Computed values

r2SCAN predicts that the (001) surface of Au$_3$Hf$_2$ in P4/nmm, tetragonal (14.9 Å thick) has a density of states within about 0.2 eV of the Fermi energy of 1.046 states/eV per atom.
r2SCAN predicts that a film with its surfaces parallel to the (001) planes of Mn$_4$GeS$_8$ (~14 Å thick, indexed on the ordered crystal's axes, outermost S replaced by Se) has a density of states within about 0.2 eV of the Fermi energy of 0.214 states/eV per atom, a DOS spin polarization near E$_F$ of 81.39 % and a maximum spin magnetic moment on a single atom of 2.963 Bohr magnetons.